DFT results

OH⁻ attack on cluster-modeled low-k organosilicate (Si(OH)₃-CH₃) in water with Si-C bond rupture, 2 further explicit waters, etchant at 1 mol/L, associative path / ωB97M-V/SMD//B3LYP-D4 (remark: this method missed its lab check) / ΔE_el(separated reactants → reactant complex): -76.4 kJ mol⁻¹ / ΔE‡_el (separated reactants → TS1, Si-O bond formation): -24.2 kJ mol⁻¹ / ΔE_elec of the intermediate (adduct) vs. separated reactants: -48.9 kJ mol⁻¹ / ΔE(TS2, Si–C cleavage + H transfer) vs. separated reactants: 52.7 kJ mol⁻¹ / electronic energy of the post-reactive complex measured from the reactants at infinite separation: -156.2 kJ mol⁻¹
H₃O⁺-assisted hydrolysis of Si(CH₃)(OH)₂–OSiH₃ (a cluster mimicking low-k organosilica) at the Si–O bond in water, 1 further explicit water, etchant at 1 mol/L, associative path / ωB97M-V/SMD//B3LYP-D4 (remark: this method missed its lab check; with so few waters the separated reactants lie too high, so the etchant seems too reactive) / ΔE_el(separated reactants → reactant complex): -37.3 kJ mol⁻¹ / electronic energy of TS1 (Si–O bond formation and H transfer) relative to the separated reactants: 22.3 kJ mol⁻¹ / ΔE_elec of the intermediate (adduct) vs. separated reactants: 16.4 kJ mol⁻¹ / ΔE(TS2, Si–O cleavage + H transfer) vs. separated reactants: 22.2 kJ mol⁻¹ / electronic energy of the post-reactive complex measured from the reactants at infinite separation: -12.2 kJ mol⁻¹
rupture of the Si–Si bond in SiH(OH)₂-SiH₃ (a cluster representing silicon) by hydrolysis in aqueous medium with NH₃ as promoter, 3 further explicit waters, etchant at 1 mol/L, associative path / ωB97M-V/SMD//B3LYP-D4 (remark: this method missed its lab check) / ΔE_el(separated reactants → reactant complex): -44.8 kJ mol⁻¹ / ΔE‡_el (separated reactants → TS1, Si-O bond formation): -9.4 kJ mol⁻¹ / electronic energy of INT1 (adduct) relative to the isolated reactants: -15.3 kJ mol⁻¹ / electronic energy of the hydrogen-transfer transition state (TS2) referenced to the infinitely separated reactants: -7.9 kJ mol⁻¹ / electronic energy of the addition intermediate Int2 relative to the separated-reactant asymptote: -32.4 kJ mol⁻¹ / electronic energy of the third transition state relative to the separated reactants (Si-Si breaks): -21.2 kJ/mol